First-principles data

We ran TPSS on FeSi-type PtAl (+3.6% uniaxial strain along [111], other dimensions held) and found that its density of states within about 0.2 eV of the Fermi level is 0.224 states/eV per atom, its energy relative to the unstrained cell is 16.17 meV/atom and its uniaxial stress, positive in tension is 9.381 GPa.
We ran r2SCAN on tetragonal scandium palladium arsenide ScPd5As [P4/mmm, No. 123] and found that its density of states within about 0.2 eV of the Fermi level is 0.233 states/eV per atom.
When orthorhombic Nb-V-W compound NbVW2 [Cmmm, No. 65] is calculated with optB88-vdW, the density of states within about 0.2 eV of the Fermi level is 0.735 states/eV per atom and the mean Fermi velocity is 5.288 10⁵ m/s.
When trigonal cobalt aluminum silicide Co2Al2Si [P-3m1, No. 164] (-2% uniaxial strain along [0001]) is calculated with HISS, the density of states within about 0.2 eV of the Fermi level is 0.395 states/eV per atom, the energy relative to the unstrained cell is 4.271 meV/atom and the uniaxial stress, positive in tension is -5.836 GPa.
We ran LDA (VWN) on hexagonal GeP [P-6m2, No. 187] and found that its density of states within about 0.2 eV of the Fermi level is 0.431 states/eV per atom and its mean Fermi velocity is 10.70 10⁵ m/s.
We ran HSE06 on tetragonal Sr-Mg-Lu compound SrMg2Lu [P4/mmm, No. 123] and found that its density of states within about 0.2 eV of the Fermi level is 0.715 states/eV per atom.
When cubic lanthanum oxide La4O [Pm-3m, No. 221] (-0.8% biaxial strain in the (110) plane) is calculated with r2SCAN, the density of states within about 0.2 eV of the Fermi level is 1.063 states/eV per atom, the energy relative to the unstrained cell is 1.203 meV/atom and the mean in-plane stress, positive in tension is -0.828 GPa.
When tetragonal ordered Mg0.5Cd0.5Pt [I4/mmm, No. 139] is calculated with vdW-DF3-opt1, the density of states within about 0.2 eV of the Fermi level is 0.262 states/eV per atom and the mean Fermi velocity is 10.14 10⁵ m/s.
When tetragonal Nb-V-Ir compound NbVIr2 [P4/mmm, No. 123] is calculated with r2SCAN, the density of states within about 0.2 eV of the Fermi level is 0.831 states/eV per atom, the mean Fermi velocity is 4.219 10⁵ m/s, the Drude plasma energy (mean over directions) is 6.215 eV, the Drude plasma energy (in the basal plane) is 7.038 eV, the Drude plasma energy (along c) is 4.104 eV and the resistivity times mean free path, ρλ (mean over directions) is 7.258 10⁻¹⁶ Ω m².
We ran WC on orthorhombic Al2Se2Te [Immm, No. 71] (remark: doubtful) and found that its density of states within about 0.2 eV of the Fermi level is 0.196 states/eV per atom.
We ran r2SCAN on orthorhombic Eu-Cu-In compound Eu2Cu2In [Immm, No. 71] and found that its density of states within about 0.2 eV of the Fermi level is 0.938 states/eV per atom, its spin polarisation near the Fermi level is 39.97 %, its shear modulus (Hill average) is 22.79 GPa, its Young's modulus (Hill average) is 59.42 GPa, its largest spin moment on one atom is 6.884 μB and its Poisson's ratio (Hill average) is 0.303.
When tetragonal Sr-Sc-Pd-Al compound SrScPd2Al [I-4m2, No. 119] is calculated with rVV10, the density of states within about 0.2 eV of the Fermi level is 0.708 states/eV per atom.
When hexagonal Ta3AsP2 [P-6m2, No. 187] is calculated with mBEEF, the density of states within about 0.2 eV of the Fermi level is 0.156 states/eV per atom.
When tetragonal Mg-Au-Ag compound Mg3AuAg2 [P4/mmm, No. 123] is calculated with vdW-DF, the density of states within about 0.2 eV of the Fermi level is 0.305 states/eV per atom.
We ran r2SCAN on tetragonal barium lanthanum gold oxide BaLaAuO4 [I4mm, No. 107] (on the lattice of BaLaCuO4) and found that its density of states within about 0.2 eV of the Fermi level is 0.296 states/eV per atom.
We ran r²SCAN+D3(BJ)-ATM on orthorhombic Ti3Ir2AgGaAl2 [Amm2, No. 38] and found that its density of states within about 0.2 eV of the Fermi level is 0.451 states/eV per atom.
We ran OFR2 on Mo4Pt3Ag [Cmm2] and found that its density of states within about 0.2 eV of the Fermi level is 0.683 states/eV per atom.
When CsZn2 [Imma] is calculated with r2SCAN, the density of states within about 0.2 eV of the Fermi level is 0.485 states/eV per atom.
When hexagonal Sc-Al compound Sc4Al3 [P6/mmm, No. 191] is calculated with HSE06, the density of states within about 0.2 eV of the Fermi level is 0.832 states/eV per atom.
We ran LDA on Cu2Co2PtNi [P4/mmm] and found that its density of states within about 0.2 eV of the Fermi level is 1.215 states/eV per atom, its spin polarisation near the Fermi level is -67.17 % and its largest spin moment on one atom is 1.664 μB.
When tetragonal Pt-Ag-Cu compound PtAgCu [I4mm, No. 107] (on the lattice of AuAgCu) is calculated with r2SCAN, the density of states within about 0.2 eV of the Fermi level is 0.360 states/eV per atom, the mean Fermi velocity is 8.476 10⁵ m/s, the Drude plasma energy (mean over directions) is 6.745 eV, the Drude plasma energy (in the basal plane) is 7.085 eV, the Drude plasma energy (along c) is 6.005 eV and the resistivity times mean free path, ρλ (mean over directions) is 9.467 10⁻¹⁶ Ω m².
We ran MS1 on CdMoN2 [P63mc] (on the lattice of ZnMoN2) and found that its density of states within about 0.2 eV of the Fermi level is 0.059 states/eV per atom.
We ran r2SCAN on La2AuZn [Pm] and found that its density of states within about 0.2 eV of the Fermi level is 1.018 states/eV per atom, its mean Fermi velocity is 2.758 10⁵ m/s, its Drude plasma energy (mean over directions) is 3.287 eV and its resistivity times mean free path, ρλ (mean over directions) is 15.24 10⁻¹⁶ Ω m².
We ran r2SCAN on tetragonal Sc-W-Ru compound Sc3WRu4 [P4/mmm, No. 123] and found that its density of states within about 0.2 eV of the Fermi level is 0.402 states/eV per atom.
We ran r2SCAN on tetragonal tantalum nickel silicide TaNi2Si2 [I4/mmm, No. 139] (on the lattice of HfNi2Si2) and found that its density of states within about 0.2 eV of the Fermi level is 0.441 states/eV per atom, its Drude plasma energy (mean over directions) is 3.888 eV, its Drude plasma energy (in the basal plane) is 3.719 eV, its Drude plasma energy (along c) is 4.204 eV, its resistivity times mean free path, ρλ (mean over directions) is 15.41 10⁻¹⁶ Ω m² and its resistivity times mean free path, ρλ (in the basal plane) is 15.88 10⁻¹⁶ Ω m².
When hexagonal molybdenum palladium germanide MoPdGe [P-62m, No. 189] is calculated with optB88-vdW, the density of states within about 0.2 eV of the Fermi level is 0.826 states/eV per atom.
We ran AM05 on tetragonal ordered Cs0.5K0.5TlPb [P4mm, No. 99] (remark: doubtful) and found that its density of states within about 0.2 eV of the Fermi level is 0.369 states/eV per atom.
We ran HISS on orthorhombic strontium copper oxide Sr2CuO3 [Immm, No. 71] (-1% uniaxial strain along [001]) and found that its density of states within about 0.2 eV of the Fermi level is 0.081 states/eV per atom, its energy relative to the unstrained cell is 0.841 meV/atom and its uniaxial stress, positive in tension is -1.897 GPa.
When cubic Rh-Ir compound Rh3Ir [Pm-3m, No. 221] is calculated with LDA+SOC, the density of states within about 0.2 eV of the Fermi level is 1.248 states/eV per atom and the mean Fermi velocity is 4.857 10⁵ m/s.
When tetragonal copper niobium antimonide CuNb2Sb3 [P-4m2, No. 115] (+1.5% uniaxial strain along [001]) is calculated with TM, the density of states within about 0.2 eV of the Fermi level is 0.628 states/eV per atom, the energy relative to the unstrained cell is 2.361 meV/atom and the uniaxial stress, positive in tension is 2.868 GPa.
We ran WC on CrB-type YGe and found that its density of states within about 0.2 eV of the Fermi level is 0.513 states/eV per atom and its mean Fermi velocity is 4.492 10⁵ m/s.
We ran HSE06 on Mg3RhAl3Si2 [P-62m] and found that its density of states within about 0.2 eV of the Fermi level is 0.332 states/eV per atom.